DFT (r2SCAN) predicts that Cr4InCuSe8 (No. 216) has a calculated energy gap of 0.13 eV.